{"compound": "2H-SSeW", "system": "+1% biaxial strain in the (0001) plane", "method": "GFN1-xTB (tight binding)", "reciprocal of the direction-averaged inverse hole effective mass [m0]": 0.655, "strain-induced change in total energy [meV per atom]": 2.429, "half-trace of the in-plane stress tensor (compression negative) [GPa]": 2.127}
{"compound": "BiO6Pb2Ta", "space_group": "Fm-3m", "method": "LDA", "remark": "doubtful: it includes the strain energy of another functional's geometry", "enthalpy of formation [eV per atom]": -1.91}